Calculated properties

- orthorhombic Sc4SnGeN [Cmcm]: DFT-LDA (remark: doubtful: it includes the strain energy of another functional's geometry) formation energy -1.2 eV atom⁻¹
- ZnGaSnSb3 [Imm2]: rev-vdW-DF2 (remark: doubtful: it includes the strain energy of another functional's geometry) formation energy 0.0 eV atom⁻¹
- monoclinic AgInSeTe [Cc]: r2SCAN meta-GGA formation energy -0.4 eV atom⁻¹
- orthorhombic Fr3RbCuAg3 [Fmmm]: r2SCAN meta-GGA formation energy 0.3 eV atom⁻¹
- orthorhombic CdNiF4 [Cmmm]: vdW-DF2 (remark: doubtful: it includes the strain energy of another functional's geometry) formation energy -2.2 eV atom⁻¹
- cubic dicesium uranium hexabromide (Cs2UBr6) [Fm-3m]: MS-PBEl (remark: doubtful: it includes the strain energy of another functional's geometry) formation energy -1.6 eV atom⁻¹
- tetragonal NdScGe [I4/mmm]: DFT (PBEsol) formation energy -0.7 eV atom⁻¹
- orthorhombic NbWSe4 [Pmma]: BEEF-vdW formation energy -0.7 eV atom⁻¹